Ba₂BiInS₅ (barium bismuth indium sulfide) (Cmc2₁)
functional: r2SCAN0
computed minimum direct energy gap: 3.74 eV